Calculated properties

[HSE06+D3] Ga8Te5Se3 in Pm, Pm order with 53% unlike pairs: mass density = 5.200 g/cm3, nearest-neighbor distance averaged over all atoms = 2.511 angstrom, lattice constant a = 6.832 angstrom, length of lattice vector b = 3.962 angstrom, cell parameter along the c axis = 16.90 angstrom, angle between the a and c axes of the conventional cell = 90.74 deg
[r2SCAN] Au₄Hg₃ in Immm, no. 71: mass density = 17.07 g/cm3, nearest-neighbor distance averaged over all atoms = 2.915 angstrom, lattice constant a = 3.205 angstrom, length of lattice vector b = 4.088 angstrom, cell parameter along the c axis = 20.64 angstrom, average distance from the Hg site to its 12 nearest neighbors = 3.020 angstrom
[r2SCAN+D3(BJ)] SnMo2S8 in P-3m1: mass density = 3.350 g/cm3, nearest-neighbor distance averaged over all atoms = 2.208 angstrom, lattice constant a = 7.091 angstrom, cell parameter along the c axis = 6.455 angstrom, average distance from the Sn site to its 6 nearest neighbors = 2.564 angstrom
[PBEsol] HfSnSi₄CGe₅ in R3, no. 146: mass density = 5.574 g/cm3, nearest-neighbor distance averaged over all atoms = 2.248 angstrom, lattice constant a = 5.937 angstrom, cell parameter along the c axis = 22.98 angstrom, average distance from the Hf site to its 4 nearest neighbors = 2.672 angstrom